Computed values

gaseous As(vinyl)3, name: trivinylarsine | G0W0@ωB97X-D3(BJ)//ωB97X-D3(BJ) | IE of occupied level 7, numbered from the top with degenerate levels merged 14.0 eV | IE of occupied level 8, numbered from the top with degenerate levels merged 14.3 eV | IE of occupied level 9, numbered from the top with degenerate levels merged 15.2 eV | IE of occupied level 10, numbered from the top with degenerate levels merged 15.8 eV | IE of occupied level 11, numbered from the top with degenerate levels merged 17.5 eV | IE of occupied level 12, numbered from the top with degenerate levels merged 18.8 eV
B–O bond scission by HF(aq) in the B(OH)₂-OSi(OH)₃ cluster model of borosilicate glass, no added explicit water, 1 mol L⁻¹ etchant, associative reaction path | LC-ωPBE-D3(BJ)/SMD//B3LYP-D4 (remark: this method missed its lab check) | Gibbs energy of activation at 25 °C taken as the largest increase from the reactants or any preceding minimum 98.8 kJ mol⁻¹ | log10 of the Eyring rate constant per bond (s⁻¹) at 25 °C and 1 M etchant -4.5
amorphous oxide of In and Ga in the atomic ratio 1:5, O atom (bonded to 1 In and 2 Ga; to 3 Ga without the defect; 2.58 Å from the defect) at an O vacancy (charge +2; the missing O was bonded to 1 In and 2 Ga; nearest metals Ga at 2.1 Å, Ga at 2.4 Å, In at 2.5 Å, Ga at 3.6 Å and Ga at 3.6 Å) | r2SCAN (remark: such values missed their lab check; a learned potential made the glass; includes a lasting rearrangement of the glass) | NQCC C_Q for ¹⁷O -5.86 MHz | electric-field-gradient (EFG) asymmetry η 0.53
corundum (Al₂O₃), defect pair of Y substituting for Al and Y substituting for Al, charge +2, spin 1, about C1 symmetry, nucleus: O with 3 Al at 1.85 to 1.90 Å and 1 Y at 2.15 Å, 2.28 Å from the atom with the most spin | HSE06 | smallest-magnitude principal value of the ¹⁷O hyperfine tensor -2.73 MHz | ¹⁷O HFC principal value A_ii (second largest in magnitude) -2.79 MHz | oxygen-17 hyperfine interaction tensor eigenvalue farthest from zero -42.3 MHz | core-polarisation term of the isotropic ¹⁷O HFCC 10.8 MHz
a-SiO₂ terminated by OH at an areal density of 4.1 nm⁻², band of the Si-O stretch of OH bonded to Si (mixed with the antisymmetric Si-O stretch of O bonded to two Si; the lower in wavenumber of 2 such; one mode per cell) at the reacting site after the step O-H* + O-Si(nPr)Cl2* → (O)2Si(nPr)Cl* + HCl (earlier: Si(nPr)Cl3 binds at O-H and loses Cl as HCl), in-plane cell area of 1.5 nm² | PBEsol (remark: not checked against measurements; one small patch, and a learned potential made the glass; the product may have lower forms) | I_IR per cell (E ⊥ surface) 67 km/mol
Si, substitutional K dopant, uncharged, unpaired electrons: 1, K shifted off its ideal site, 1E20 defects per cm³ | r2SCAN + T-matrix and Boltzmann transport (remark: this method missed its lab check; leaves out scattering by the defect's spin or reorientation; rough, as an atom is too loosely held to be harmonic) | phonon thermal conductivity at room temperature with mean free paths limited to 20 nm by boundary scattering 11.5 W/(m K) | phonon thermal conductivity at room temperature with mean free paths limited to 100 nm by boundary scattering 19.0 W/(m K) | phonon thermal conductivity at room temperature with mean free paths limited to 1000 nm by boundary scattering 25.7 W/(m K)
cubic In₂O₃, Cd substituting for In, charge +1, spin 1, on the In site with 6 O at a mean 2.19 Å, about C2 symmetry, nucleus: In with 6 O at 2.13 to 2.19 Å, 2.19 Å from the atom with the most spin, mean of 2 alike | r2SCAN on HSE06 geometries (remark: a lower, rearranged state exists; the isotropic part lacks core polarization) | isotropic hyperfine coupling constant a_iso for ¹¹⁵In -68.7 MHz | ¹¹⁵In dipolar hyperfine coupling T (A∥ = A_iso + 2T) -1.14 MHz
fluorinated bixbyite Y₂O₃(111) surface (3.1 bridging F/nm²), F atom (in C5HF6O2; bonded to C; 3.2 Å above the adsorbate-free surface's top heavy atom; one of 3 alike) of reacted hexafluoroacetylacetone (enol) (split into C5HF6O2 (on Y) and H (on O)), surface coverage 0.52 nm⁻² | PBEsol ΔSCF on r2SCAN+rVV10 geometries (remark: its lab check passed, but had no case like this; other products may be lower) | binding energy E_b of the fluorine 1s level with respect to the vacuum level of the surface without adsorbates (calibrated to one measured line) 693.28 eV
atomic B adsorbed on Ir(100) | RPBE//rev-vdW-DF2 (remark: the same calculation in rev-vdW-DF2 missed its lab check) | formation energy relative to BH₃(g) and H₂(g) -2.20 eV
amorphous indium gallium zinc oxide with an atomic ratio of In:Ga:Zn = 4:2:3, O atom (bonded to 2 In and 1 Ga; 3.41 Å from the defect) at an O vacancy (charge +2; the missing O was bonded to 2 In, 1 Ga and 1 Zn; nearest metals In at 2.1 Å, Zn at 2.3 Å, Ga at 2.5 Å, In at 2.7 Å and In at 3.4 Å) | LAK on r2SCAN geometries (remark: such values missed their lab check; a learned potential made the glass) | NQCC C_Q for ¹⁷O 3.22 MHz
hexagonal La2O3 (P-3m1), Ge on La's site next to interstitial H, charge +2, C1 symmetry, local vibrational mode: the 3rd highest of 3 found about its light atoms, a bend or wag of H across its bond to O | r2SCAN | ¹⁶O → ¹⁸O isotope shift of the harmonic frequency for a nearby O atom -5.5 cm^-1
I/Ge(100), coverage 1.6 I nm⁻², adsorbed on the clean p(2×2) buckled-dimer reconstruction, surface area of 1.28 nm² per cell | r2SCAN+rVV10 (remark: from a provisional projection) | initial-state average ICOHP of the back bonds to Ge left unbroken, for surface Ge that gains 1 added I neighbours -4.86 eV | mean ICOHP of the intact Ge–Ge back bonds after modification, for surface Ge bonded to 1 added I -4.85 eV
amorphous indium gallium zinc oxide with an atomic ratio of In:Ga:Zn = 2:3:1, O atom (bonded to 1 Ga and 3 Zn; 3.38 Å from the defect) at interstitial H (charge +1; as a hydroxyl; nearest metals Ga at 2.5 Å, Ga at 2.6 Å, Ga at 2.6 Å, Zn at 2.7 Å and In at 2.8 Å) | LAK on r2SCAN geometries (remark: such values missed their lab check; a learned potential made the glass) | NQCC C_Q for ¹⁷O -1.25 MHz
RuSi (Pm-3m), La migration by the vacancy mechanism, on Ru's site, paired with a vacancy of Ru | r2SCAN (remark: this method missed its lab check; an upper bound) | activation energy for diffusion with a frozen-in vacancy concentration 2.05 eV
amorphous In-Ga oxide (In:Ga = 1:2), In atom (bonded to 6 O; 3.57 Å from the defect) at interstitial H (charge -1; as H on metal; nearest metals Ga at 1.6 Å, In at 1.9 Å, Ga at 2.9 Å, Ga at 3.3 Å and In at 3.6 Å) | LAK on r2SCAN geometries (remark: such values missed their lab check, which had only other elements; a learned potential made the glass; usually not the lowest form at this charge) | C_Q(¹¹⁵In) -177 MHz
zircon-type ZrSiO₄, defect pair of Al substituting for Si and an O vacancy defect, charge 0, spin 1/2, about Cs symmetry, nucleus: Zr with 7 O at 2.09 to 2.23 Å, 3.07 Å from the atom with the most spin | r2SCAN on HSE06 geometries | e²qQ/h (⁹¹Zr) -37.5 MHz | Voronoi spin population of the atom 0.110 electrons